Calculated properties

According to DFT (PBEsol), V substituting for In in chalcopyrite CuInS2 in I-42d (1 in 8) has a net μ_spin per cell of 2 Bohr magnetons and a largest local magnetic moment (spin contribution) of 1.668 Bohr magnetons.
At the DD-r2SCANH level, a S_Cl center (12-fold site) in hexagonal Ba2SrCl6 in P-62m (5.56% S doping) (remark: doubtful) shows a theoretical largest spacing between adjacent energy levels near the Fermi level of 3.789 eV.